Calculated properties

Formula	Symmetry	Method	Result
Cr2Cu5Ga3	P21/m	r2SCAN	E$_{f}$ -0.07 eV/atom
RbCuCoO2	P2/c	r2SCAN+U	calculated band-gap energy 1.90 eV